Calculated properties

MACE-MPA-0 (machine-learned potential) run on Sr2ScNbO6 (Amm2) finished: average volume per atom = 14 Å³ per atom
DFT (PBEsol) run on Hf2TaNbN4 (P-6m2, no. 187), P-6m2 ordering, 40% unlike pairs finished: average volume per atom = 11 Å³ per atom